Simulation summary

- K3NaH4 [Pm-3m]: MS2 (remark: doubtful: it includes the strain energy of another functional's geometry) E_mix (ref. NaH and KH, both Fm-3m) 39.57 meV/atom